Computed values

amorphous Al<sub>2</sub>O<sub>3</sub>/Ti<sub>3</sub>Ru interface
functional: r2SCAN
remark: a learned potential made the glass; this method failed a lab check: effective work function on HfO₂
EWF: 3.671 eV

amorphous HfO<sub>2</sub>/crystalline TaZrN<sub>2</sub> interface, interfacial oxygen 2 nm⁻²
functional: r2SCAN
remark: a learned potential made the glass; this method failed its lab check
EWF: 5.066 eV

amorphous HfSiO<sub>4</sub>/crystalline Ti interface, interfacial oxygen 2 nm⁻²
functional: r2SCAN
remark: a learned potential made the glass; this method failed its lab check
EWF: 3.835 eV

amorphous HfO<sub>2</sub>/Os interface
functional: r2SCAN
remark: a learned potential made the glass; this method failed a lab check: effective work function on HfO₂
EWF: 4.402 eV

amorphous ZrO<sub>2</sub>/largely disordered BaMo interface
functional: r2SCAN
remark: a learned potential made the glass; this method failed its lab check
EWF: 3.606 eV

Re3Mo on amorphous SiO2
functional: r2SCAN
remark: a learned potential made the glass
EWF: 4.105 eV
separated-electrode WF: 4.022 eV

amorphous SiO<sub>2</sub>/W<sub>3</sub>Tl interface
functional: r2SCAN
remark: a learned potential made the glass
EWF: 4.100 eV
separated-electrode WF: 4.072 eV
ideal work of separation with unrelaxed surfaces: 0.304 J/m²

crystalline Zr3YC4 on amorphous ZrO2 with 2 O/nm² between them
functional: r2SCAN
remark: a learned potential made the glass; this method failed its lab check
EWF: 3.649 eV

Zn3Mo on amorphous ZrO2
functional: r2SCAN
remark: a learned potential made the glass; this method failed a lab check: effective work function on HfO₂
EWF: 3.898 eV

amorphous HfO<sub>2</sub>/crystalline Cr interface
functional: r2SCAN
remark: a learned potential made the glass; this method failed its lab check
EWF: 4.034 eV

amorphous HfO<sub>2</sub>/crystalline Ti<sub>3</sub>Al interface, interfacial oxygen 4.5 nm⁻²
functional: r2SCAN
remark: a learned potential made the glass; this method failed its lab check
EWF: 3.693 eV

Zr on amorphous Al2O3
functional: r2SCAN
remark: a learned potential made the glass; this method failed a lab check: effective work function on HfO₂
EWF: 3.660 eV

crystalline Hf on amorphous ZrO2 with 4.5 O/nm² between them
functional: r2SCAN
remark: a learned potential made the glass; this method failed its lab check
EWF: 3.390 eV

amorphous HfO<sub>2</sub>/crystalline Zr<sub>3</sub>Tl interface, interfacial oxygen 2 nm⁻²
functional: r2SCAN
remark: a learned potential made the glass; this method failed its lab check
EWF: 3.582 eV

amorphous HfO<sub>2</sub>/In<sub>3</sub>Cu interface
functional: r2SCAN
remark: a learned potential made the glass; this method failed a lab check: effective work function on HfO₂
EWF: 4.062 eV

amorphous Al<sub>2</sub>O<sub>3</sub>/largely disordered Mg interface, interfacial oxygen 4.5 nm⁻²
functional: r2SCAN
remark: a learned potential made the glass; this method failed its lab check
EWF: 2.942 eV

amorphous ZrO<sub>2</sub>/GaLu interface
functional: r2SCAN
remark: a learned potential made the glass; this method failed a lab check: effective work function on HfO₂
EWF: 3.579 eV

amorphous HfO<sub>2</sub>/crystalline Mo<sub>3</sub>WN<sub>4</sub> interface, interfacial oxygen 7 nm⁻²
functional: r2SCAN
remark: a learned potential made the glass; this method failed its lab check
EWF: 5.427 eV

amorphous Al<sub>2</sub>O<sub>3</sub>/crystalline Ir<sub>3</sub>Be interface
functional: r2SCAN
remark: a learned potential made the glass; this method failed its lab check
EWF: 4.756 eV

amorphous ZrO<sub>2</sub>/largely disordered Pb<sub>3</sub>Al interface, interfacial oxygen 7 nm⁻²
functional: r2SCAN
remark: a learned potential made the glass; this method failed its lab check
EWF: 4.510 eV

amorphous ZrO<sub>2</sub>/crystalline Hf<sub>3</sub>AlC<sub>4</sub> interface, interfacial oxygen 2 nm⁻²
functional: r2SCAN
remark: a learned potential made the glass; this method failed its lab check
EWF: 3.464 eV

amorphous ZrO<sub>2</sub>/BaSi<sub>3</sub> interface
functional: r2SCAN
remark: a learned potential made the glass; this method failed a lab check: effective work function on HfO₂
EWF: 3.568 eV

W3Si on amorphous HfO2
functional: r2SCAN
remark: a learned potential made the glass; this method failed a lab check: effective work function on HfO₂
EWF: 4.035 eV

amorphous SiO<sub>2</sub>/W<sub>3</sub>Ti interface
functional: r2SCAN
remark: a learned potential made the glass
EWF: 3.909 eV
separated-electrode WF: 3.928 eV